gaseous W(CO)5(N2), name: pentacarbonyl(dinitrogen)tungsten by ωB97M-V//ωB97X-D3(BJ) (remark: not checked against measurements) -> VEA 0.36 eV, adiabatic electron affinity EA_ad (anion fragments into a weakly bound complex) 1.15 eV, anion VDE (anion is a weakly bound complex of fragments) 2.33 eV
monoclinic HfO2 (P21/c), Si on Hf's site next to a vacancy of O, charge -1, spin 1/2, on the O site with 3 Hf at a mean 2.08 Å, about C1 symmetry, nucleus: O with 3 Hf at 2.06 to 2.11 Å, 2.83 Å from the atom with the most spin by HSE06 -> local p-channel spin population (PAW-sphere projection) 0.018 electrons
bare MgO (100) substrate, intact adsorbed HNMe2, surface coverage 0.71 nm⁻² by r²SCAN on r²SCAN+rVV10 geometries -> ΔVL on adsorption with respect to the adsorbate-free substrate -0.40 eV
surface reaction TiBr$_4$(a) → TiBr$_3$(a) + Br(a) on the Si termination of TiSi(210) (unit cell axes b < c < a) by rev-vdW-DF2 -> length of the breaking Ti-Br bond in the transition state 3.24 Å, magnitude of the TS imaginary frequency with the slab atoms held fixed 45 cm⁻¹, net atomic Bader charges summed over the adsorbate in the transition state -0.88 e, zero-point vibrational energy correction to the forward reaction barrier -0.01 eV
wurtzite AlN with 16.7% Zn and 16.7% Hf on the cation sublattice, (0001) thin film under +3% biaxial strain, one quasirandom Al$_{32}$Zn$_8$Hf$_8$N$_{48}$ supercell by LDA (remark: the same calculation in r2SCAN+rVV10 missed its lab check) -> high-frequency relative permittivity ε$_∞$ perpendicular to c 5.52, extraordinary component of the high-frequency dielectric tensor, E ∥ c 5.82
amorphous InGaZnO_x (In/Ga/Zn molar ratio 2/1/2), Ga atom (neighbours O at 1.85, 1.85 and 1.87 Å; nearest metal Zn at 2.89 Å; 1.87 Å from the defect) with the most spin in its sphere at an O vacancy (charge +1; the missing O was bonded to 1 In, 1 Ga and 1 Zn; nearest metals Ga at 1.9 Å, Zn at 2.1 Å, Zn at 2.6 Å, In at 3.0 Å and Ga at 3.7 Å) by HSE06 on r²SCAN geometries (remark: a learned potential made the glass; this form is never the stable one in HSE06) -> l = 0 component of the spin population in the atom's PAW augmentation sphere 0.089 electrons, l = 1 projected spin population in the atom's PAW augmentation sphere 0.111 electrons, d spin density integrated over the atom's PAW sphere 0.011 electrons
aqueous conversion of [Ge(C2O4)2(H2O)2] (octahedral, singlet, ligand bound by 4 carboxyl O) to [Ge(C2HO4)(C2O4)(OH)(H2O)2] (octahedral, singlet, ligand bound by 3 carboxyl O, protonated at carboxyl O), balanced by liquid water; ligand, in any protonation state: oxalate by ωB97M-V/SMD//B3LYP-D4 with 12 explicit outer waters and a learned potential's vibrations (remark: not checked against measurements; unsure by about 10 kJ/mol) -> standard Gibbs free energy change at 25 °C 43.0 kJ mol⁻¹
InGaZnO$_4$ with an amorphous structure, O atom (bonded to 1 Ga and 2 Zn; 2.68 Å from the defect) at an O vacancy holding one H (charge -1; as H on metal; the missing O was bonded to 1 Ga and 2 Zn; nearest metals Zn at 1.9 Å, Ga at 2.0 Å, Zn at 2.1 Å, Ga at 2.6 Å and Zn at 2.9 Å) by LAK on r²SCAN geometries (remark: such values missed their lab check; a learned potential made the glass; metals trap two of the electrons, and in HSE06 such forms are almost never as stable as charge +1; includes a lasting rearrangement of the glass) -> ¹⁷O C_Q 4.65 MHz
4H-SiC (0001) surface with all dangling bonds capped by H, reaction CH3(g) + H* → CH4(g) (abstraction by a radical) at a surface Si atom, 0.98 nm² surface cell by ωB97M-V//r²SCAN+rVV10 (remark: r2SCAN+rVV10 missed its lab check on barriers) -> activation barrier relative to the adsorbed state 0.28 eV, TS energy vs. separated reactants 0.18 eV, backward barrier from the adsorbed products 0.98 eV, E$_a$,overall incl. desorption (largest energy increase from any state to a later one) 0.28 eV
gas-phase electron-impact dissociative ionization CaI + e⁻ → Ca⁺ + I + 2e⁻ by r²SCAN-D4//ωB97X-D3(BJ) (remark: not checked against measurements) -> thermochemical threshold E$_{th}$(0 K) 9.01 eV
bond scission in Mo(HF)NF$_2$* to give MoNF$_2$* and HF* on a β-Mo$_2$N(001) slab terminated by Mo and N atoms by rev-vdW-DF2 -> length of the breaking Mo-F bond in the transition state 3.55 Å, magnitude of the TS imaginary frequency with the slab atoms held fixed 36 cm⁻¹, net atomic Bader charges summed over the adsorbate in the transition state -1.10 e, zero-point vibrational energy correction to the forward reaction barrier 0.05 eV
polar orthorhombic (Pca21) Hf$_{0.5}$Zr$_{0.5}$O$_2$ with Al on 6.25% of the cation sites and compensating vacancies on 1.56% of the O sites, (111) thin film under +1% biaxial strain, one quasirandom Hf$_{15}$Zr$_{15}$Al$_2$O$_{63}$ supercell by r²SCAN+rVV10 (remark: not checked against measurements) -> a 5.269 Å, b-axis lattice constant 5.033 Å, lattice constant c 5.060 Å
interstitial hydrogen near the SiO$_2$/Si(001) heterointerface, 7.1 Å on the Si side of interface 1, coordinated by 2 Si at charge +1 and by 1 Si at charge -1 by HISS (remark: one site in one model; shallow levels aren't counted; its depth differs with its charge) -> charge state of lowest formation energy with E$_F$ at the silicon valence band edge 1 e, equilibrium charge state at E$_F$ = E$_C$ in Si -1 e
H-saturated Si(100)-2×1 (two H per dimer, one on each Si), band of the symmetric Al-C stretch of CH3 bonded to Al (mixed with the rock of CH3 bonded to Al; one mode per cell) at the reacting site after the step Si-H* + AlMe3 → Si-AlMe2* + CH4, cell area 1.2 nm² by PBEsol (remark: not checked against measurements; the product may have lower forms; rough, from few k-points) -> sum of the two in-plane components of the infrared intensity per cell 11 km/mol
o-ZrO$_2$ (Pca2₁, polar) with 3.12% of O sites vacant and uncompensated, (001) film under +2% biaxial epitaxial strain, Zr$_{32}$O$_{62}$ cell by r²SCAN+rVV10 -> volume per cation site 34.70 Å3, average polar anion displacement relative to the fluorite structure 0.289 Å, half the trace of the in-plane stress tensor (tensile positive) 8.0 GPa
subsurface H migration toward the (100) surface of Ir, initial state: most stable subsurface site down to 2.15 Å, final state: most stable surface site, 1.7 H atoms nm⁻² by r²SCAN+rVV10 on rescaled rev-vdW-DF2 geometries (remark: the real surface reconstructs, unlike this one) -> ZPE-uncorrected overall barrier 0.25 eV